Simulation summary

Calculations on the reaction Zr(tfac)* + F* + Htfac(g) → Zr(tfac)2* + HF(g) (tfac = trifluoroacetylacetonate) at a top Zr atom (originally bonded to 6 F) on (100) surface of β-ZrF4 (1.54 nm² surface cell) with rev-vdW-DF2//r²SCAN+rVV10 (remark: not checked against measurements; a state may be metastable; crowded by its periodic images) yield a reaction energy of the ligand's uptake of 0.09 eV.

With RPBE//r²SCAN+rVV10, we obtain for the reaction Zr* + F* + iPrOH(g) → Zr(OiPr)* + HF(g) at a top Zr atom (originally bonded to 6 F; already out on the surface, 6.4 Å from its lattice site) on fluorinated (-111) surface of monoclinic ZrO2 with 18.0 F atoms per nm² (surface: rebuilt, cell area: 1.33 nm²) (remark: not checked against measurements; includes a rearrangement of the surface; the surface has many rebuilt forms, and lower ones may exist; the surface is metastable, as it has a lower form) a reaction energy of the ligand's uptake of 2.27 eV.

Calculations on the reaction Sn(NH3)* + NH3(g) → Sn(NH3)2* at a top Sn atom (originally bonded to 6 F) on (001) SnF4 (1.65 nm² surface cell) with HSE06-D3(BJ)//r²SCAN+rVV10 (remark: not checked against measurements) yield a reaction energy of the ligand's uptake of -1.11 eV.

With ωB97M-V//r²SCAN+rVV10, we obtain for the reaction Al(OiPr)* + F* + iPrOH(g) → Al(OiPr)2* + HF(g) at a top Al atom (originally bonded to 5 F) on 5-fold site of α-AlF3(01-12) (1.92 nm² surface cell) (remark: not checked against measurements; a state may be metastable) a reaction energy of the ligand's uptake of 0.91 eV.